Within PET-OMAD-S+D3(BJ) (machine-learned potential), Si3Ge2C3 in C2 is found to have a formation energy of 0.24 eV/atom.
Os4SiGe3 in R3 was studied in r²SCAN, where its formation energy equals -0.01 eV/atom.
Within r²SCAN, magnesium silver gallium selenide (Mg₂AgGaSe₄) in I4̄2m is found to have a formation energy of -1.00 eV/atom.
RhAsTe in P2₁3 was studied in AM05 (remark: doubtful: it includes the strain energy of another functional's geometry), where its formation energy equals -0.49 eV/atom.
Pd5O8 in F-43m was studied in r²SCAN, where its formation energy equals -0.37 eV/atom.
intermetallic Sc₃Cu₂Al in P4/mmm was studied in PET-OMat-S (machine-learned potential), where its formation energy equals -0.34 eV/atom.
calcium tin sulfide (CaSn₂S₃) in I4/mmm was studied in optB88-vdW, where its formation energy equals -1.28 eV/atom.
CuNiZn2Ge in P2/m was studied in r²SCAN+rVV10, where its formation energy equals -0.12 eV/atom.